Simulation summary

The (111) surface of LaOs₂B₂ (space group Fddd) was studied in DFT (r2SCAN) (remark: on (111), nearest to B and Os), where its energy barrier for N₂ dissociation from the molecularly adsorbed state (r²SCAN) equals 1.34 eV, its energy of the N₂ dissociation transition state with the r2SCAN functional equals -0.16 eV and its r2SCAN dissociative adsorption energy of N₂ (adjacent fragments) equals -1.76 eV.